Calculated properties

compound; case; theory; result
reactant complex of the gas-phase ligand exchange MoHCp(CO)3 + Al(CH3)3 → Mo(CH3)Cp(CO)3 + AlH(CH3)2; singlet; ωB97X-D3(BJ); "Mo-H distance (bond that the reaction breaks) 1.71 Å; Mo-H Mayer bond order (bond that the reaction breaks) 0.66; Al-C distance (bond that the reaction breaks) 1.97 Å; Al-C Mayer bond order (bond that the reaction breaks) 1.06; Mo-C distance (bond that the reaction forms) 4.10 Å; Mo-C Mayer bond order (bond that the reaction forms) 0.00"
the gas-phase protolysis MoH(CH3O)Cp2 + CH3OH → Mo(CH3O)2Cp2 + H2; -; ωB97X-D3(BJ); "Mo-H distance (reacting bond in the first reactant) 1.66 Å; Mo-H Mayer bond order (reacting bond in the first reactant) 0.84; Hirshfeld charge on the Mo in the first reactant 0.49 e; H-O distance (reacting bond in the second reactant) 0.96 Å; H-O Mayer bond order (reacting bond in the second reactant) 0.98"